We ran TASK on interstitial O near the interface of amorphous ZrO2 on amorphous Al2O3 (1.5 Å into the amorphous Al2O3 from interface 1, bonded to 1 Al + 3 Zr at charge +2, bonded to 3 Al + 1 Zr at charge -2) (remark: one site in one model; a metastable level in HSE06; the glass itself may hold the carrier; the defect moves or rebonds away from this site; its depth differs with its charge; the same calculation in HSE06 missed its lab check) and found that its transition level above valence band of amorphous ZrO2 (+2/+1) is 0.84 eV.